Calculated properties

r2SCAN on r2SCAN+rVV10 geometries predicts that the reaction Al-O + H2O → Al-OH + H-O of one molecule with one Al-O bond in Zr2Al2O7 in the amorphous state (at one 1.79 Å bond picked for a low product, with the attacked Al bonded to 4 O, and the leaving O to 2 Al and 1 Zr at angles of 112° and 135° to the bond) (remark: the same calculation in r2SCAN+rVV10 missed its lab check on reaction energies; a learned potential made the glass; other bonds change too; the search is unsure in glasses with a metal; the molecule falls apart with no barrier; the attacked bond doesn't fully break) has a ΔE_rxn (vs. free molecule + empty glass, negative = favourable) of -0.60 eV.
PBE0-D3(BJ)//ωB97X-D3(BJ) predicts that vapor-phase SiCl2 insertion into a bond of In(CH3)3 producing In(SiCl2CH3)(CH3)2 has a ΔH of reaction at 298 K of -214.5 kJ/mol.
detailed balance with unit sticking on r2SCAN+rVV10//rev-vdW-DF2 gives SiH3OC(CH3)(CHC(CH3)(O)) adsorbed on Mo(321) (remark: the same calculation in rev-vdW-DF2 missed its lab check on binding energies; a lower, chelated state may have been missed; some starts fell apart, so it may be short-lived) a log₁₀ of the desorption rate coefficient in s⁻¹ at 200 °C of -31.3, a log₁₀ of the desorption rate coefficient in s⁻¹ at 300 °C of -22.3 and a log₁₀ of the desorption rate coefficient in s⁻¹ at 400 °C of -16.0.
r2SCAN gives an O atom (neighbours Zn at 2.01 Å (which has 4 O), In at 2.08 Å (5 O), In at 2.09 Å (5 O); 2.56 Å from the defect) at an O vacancy holding one H (charge +1; as H on metal; the missing O was bonded to 1 In and 2 Ga; nearest metals Ga at 1.8 Å, In at 2.0 Å, Ga at 2.7 Å, Zn at 3.2 Å and In at 3.3 Å) in amorphous multicomponent oxide with In, Ga and Zn cations in a mole ratio of 2:1:1 (remark: not checked against measurements; a learned potential made the glass; without the cell's charged background, about 0.2 eV higher per unit of positive charge; with the core hole its sign may differ) an O 1s binding energy shift in the initial-state approximation, relative to the O mean in the pristine film of 0.20 eV and a defect-induced initial-state shift in the O 1s binding energy of the same atom of 0.24 eV.
B2GP-PLYP-D3(BJ)//ωB97X-D3(BJ) gives gaseous C2H5Br (name: bromoethane) (remark: not checked against measurements) an AEA to a weakly bound anionic complex of fragments of 0.52 eV and a vertical electron detachment energy of the weakly bound anionic fragment complex of 3.40 eV.
r2SCAN-D4//PBE0-D3(BJ) gives the gas-phase reaction BMe2(OAc) → BMe2 + OAc (remark: not checked against measurements) a bond dissociation enthalpy, ΔH_298 of 510.0 kJ/mol.
B3LYP-D4/C-PCM with no outer waters predicts that Mn(NH3)(OH)(H2O)4²⁺ (aq) (octahedral, quintet) has a max. harmonic vib. freq. of 3822 1/cm.
rev-vdW-DF2 gives Ru(0001) with one top-layer Ru atom replaced by Ti a vertical offset of Ti above the highest atoms of the clean substrate of 0.10 angstrom, a distance of Ti from the ideal lattice position of 0.10 angstrom, a Ti–Ru nearest-neighbour distance of 2.65 angstrom, a Bader net atomic charge Q(Ti) of 1.22 e and a maximum displacement of the host atoms of 0.04 angstrom.
r2SCAN gives R3m InGaZnO4 with 25% of the In atoms replaced by Al (3.1×10²¹ cm⁻³) (crystal with Ga and Zn in separate layers, periodic array of neutral dopants, at the undoped r2SCAN lattice, no spin-orbit coupling) (remark: the same calculation in HSE06 missed its lab check) a calculated ΔEg on doping (host-like band edges) of 0.040 eV.
RPBE on rescaled PBEsol geometries gives the close-packed A-step edge (square microfacet) on the (111) face of cobalt disilicide (fluorite structure, unreconstructed, terrace ending in a whole Si-Co-Si layer, one layer high, from the vicinal (335) surface with terraces 11.9 Å wide, third lowest-energy edge termination in PBEsol at midway chemical potentials, whose least coordinated atom is Co with 4 neighbours, with 1 fewer Si atom per period than the crystal and its terraces would have) (remark: such dipoles came out smaller than the few measured ones) a step dipole per period along the edge (positive values lower the work function) of 0.623 D.
HISS predicts that V_O near the a-Al2O3/a-InGa3Zn2O8 interface (4.9 Å into the amorphous InGa3Zn2O8 from interface 1, at a site bonded to 1 Ga + 1 In + 1 Zn) (remark: one site in one model; the glass itself may hold the carrier; a lower structure may be missing; the same calculation in HSE06 missed its lab check) has a (+2/0) charge transition level above the VBM of amorphous InGa3Zn2O8 of 3.31 eV.
HSE06 ΔSCF on r2SCAN+rVV10 geometries gives a C atom (in C8H11O2Si; bonded to 3 H and O; one of 2 alike) of reacted SiPh(OMe)3 (split into C8H11O2Si (on O) and CH3O (on Si)) on dried amorphous SiO2, with strained, exposed Si and 1.4 free OH per nm² (coverage 0.69 per nm²) (remark: its lab check passed, but had no case like this; one small patch, and a learned potential made the glass; the surface is metastable, as it has a lower form; other products may be lower) a C 1s BE (vs. E_vac of the adsorbate-free surface, one-point calibration to experiment) of 291.34 eV.
ωB97M-V/C-PCM//B3LYP-D4 predicts that Hf–O bond cleavage by HCl in the hafnium silicate cluster model Hf(OH)3-OSi(OH)3 in aqueous solution (3 further explicit waters, etchant at 1 mol/L, its parts already together, a path on which the metal first binds the new group) (remark: this method missed its lab check; includes the metal's uptake of water; the metal may hold too few waters; forms with a further bridge, which can be much lower, were left out) has a Gibbs free energy of the reactant complex relative to the separated reactants at 25 °C of -106.6 kJ/mol, a ΔG_TS1 relative to the sum of the isolated reactants (Hf–Cl bond making, T = 25 °C) of -61.9 kJ/mol, a ΔG of the first intermediate (bond unbroken, new non-aqua ligand on the metal) vs. separated reactants at 25 °C of -110.2 kJ/mol, a ΔG(separated reactants → TS2) at 25 °C with 2 H transfers in TS2 of -61.4 kJ/mol, a free energy of intermediate 2, with the bond unbroken and a new non-aqua ligand on the metal centre, relative to the isolated reactants at 25 °C of -74.1 kJ/mol and a Gibbs energy ΔG of the post-reactive complex relative to the reactants at infinite separation (25 °C) of -87.2 kJ/mol.
a collision-limit estimate on ωB97M(2)//PBE0-D3(BJ) gives the gas-phase reaction Rh(allyl)(cod) → Rh(cod) + allyl (cod: 1,5-cyclooctadiene) (remark: not checked against measurements; far from the other functionals) an upper-bound log10 k(p→∞) at 200 °C, with k in s⁻¹ of -18.0, an upper-bound log10 k(p→∞) at 300 °C, with k in s⁻¹ of -11.3 and an upper-bound log10 k(p→∞) at 400 °C, with k in s⁻¹ of -6.7.
HSE06 (partly with r2SCAN force constants) + T-matrix and Boltzmann transport gives Mg on Si's site in 3C-SiC in F-43m (charge -2, no free-carrier scattering, 1e20 defects/cm³) (remark: the same calculation in r2SCAN missed its lab check on dopants that give free carriers; may not be converged in the phonon mesh) a lattice thermal conductivity at 300 K with defect scattering from the mass difference only of 530 W/m-K.
r2SCAN+rVV10 gives the reaction In-O + H2O → In-OH + H-O of one molecule with one In-O bond in InGaZnO4 in the amorphous state (at one 2.12 Å bond picked for a low transition state, with the attacked In bonded to 6 O, and the leaving O to 1 Zn and 2 In at angles of 116° and 138° to the bond, at the transition state) (remark: a learned potential made the glass; other bonds change too; the attacked bond doesn't fully break) an imaginary vibrational frequency with the remaining glass atoms frozen of 295 1/cm, a leaving-group distance d(In–O_lg) at the attacked In of 2.27 angstrom, an In···O separation of the attacked centre and the guest molecule's O of 2.75 angstrom, a separation between the incoming molecule's O and the transferred H of 1.16 angstrom and a distance of the transferred hydrogen atom from the leaving oxygen atom of 1.28 angstrom.
r2SCAN+rVV10 predicts that La-doped monoclinic Hf0.75Zr0.25O2 (P21/c) with La on 12.5% of cation sites and charge-compensating vacancies on 3.12% of O sites (stress-free, one quasi-random Hf21Zr7La4O62 cell) has a volumetric mass density of 8.596 g/cm3 and an effective polar-mode frequency of 320 1/cm.
r2SCAN+rVV10 gives CH3 precursor or gas species adsorbed on hydroxylated anatase TiO2(001), terminal OH site density 4.7/nm² (coverage 0.78 per nm², intact) (remark: a self-trapped state could be lower; the gap nearly closes, so it's sensitive to the cell and method; the real surface's reconstruction is left out) a net Bader charge of the adsorbate of 0.62 e, a vacuum-level change caused by the adsorbate of -0.81 eV and an adsorbate magnetic moment, Hirshfeld spin analysis, magnitude of 0.00 μ_B.
r2SCAN+rVV10 predicts that the band of the C-H stretch of CH3 bonded to N (one mode per cell) at the reacting site after the step Hf(NEtMe)4 → Hf(NEtMe)3* + NEtMe* on bare Si(100), with buckled dimers (p(2×2)) (1.2 nm² cell) (remark: not checked against measurements; this method's intensities are noisy on Si and Ge, and weak ones by twofold or more; the product may have lower forms) has an infrared intensity per cell for polarization perpendicular to the surface of 8.3 km/mol.
LDA gives tetragonal P42/nmc HfO2 with Ba substituting 3.12% of the cation sites and charge-compensating vacancies on 1.56% of the O sites (clamped to the polar phase's (111) plane at -1% biaxial strain, in its own lowest orientation, one quasi-random Hf31BaO63 cell) (remark: not checked against measurements; the tetragonal cell is distorted, and is tetragonal only on average) a pseudocubic short-axis length of 5.032 angstrom, a bpc (apc ≤ bpc ≤ cpc) of 5.037 angstrom and a long-axis lattice parameter of the pseudocubic cell of 5.056 angstrom.
r2SCAN ΔSCF on r2SCAN+rVV10 geometries predicts that a Ru atom (in C8H10O2Ru; bonded to 6 C, and to W of the surface) of the adsorbed product of the step Ru(dmbd)(CO)3 → Ru(dmbd)(CO)2* + CO* (dmbd = 2,3-dimethylbutadiene) on bare W(110) (coverage 0.88 per nm²) (remark: not checked against measurements; the product may have lower forms; less sure for a transition metal in a compound) has a core-level Ru 3d5/2 binding-energy shift (relative to Ru bonded to 7 C in gaseous Ru(dmbd)(CO)3, after adding the adsorbate-free surface's work function) of -2.54 eV, an initial-state part of the Ru 3d5/2 shift (relative to Ru bonded to 7 C in gaseous Ru(dmbd)(CO)3, after adding the adsorbate-free surface's work function) of -0.03 eV and a final-state (screening) part of the Ru 3d5/2 shift (relative to Ru bonded to 7 C in gaseous Ru(dmbd)(CO)3, after adding the adsorbate-free surface's work function) of -2.51 eV.
r2SCAN-D4//ωB97X-D3(BJ) predicts that the gas-phase dissociation Si(OMe)3(OCH2CF3) → Si(OMe)2(OCH2CF3) + OCH3 (remark: not checked against measurements) has a BDE at 0 K of 4.98 eV.
PBE0-D3(BJ) on r2SCAN+rVV10 geometries predicts that the reaction Si-O + HCl → Si-Cl + H-O of one molecule with one Si-O bond in OSG network (SiCOH) of composition Si30C10O55H30 with a third as many CH3 groups as silicon atoms (at one 1.65 Å bond picked for a low transition state, with the attacked Si bonded to 3 O and 1 C, and the leaving O to 2 Si at an angle of 122° to the bond) (remark: the glass is a bond-switching model) has a calculated Γ-point band gap of the cell before the molecule is introduced of 8.08 eV, a calculated reactant-state energy gap of the cell at the Gamma point (molecule alongside) of 8.08 eV, a calculated zone-centre energy gap of the cell at the reaction's saddle point of 7.42 eV and a calculated Γ–Γ gap of the periodic cell in the product configuration of 8.09 eV.
B2GP-PLYP-D3(BJ)//ωB97X-D3(BJ) predicts that the gas-phase dissociative ionization e⁻ + YMe2 → YMe⁺ + CH3 + 2 e⁻ (remark: not checked against measurements) has a thermodynamic threshold energy at 0 K of 8.40 eV.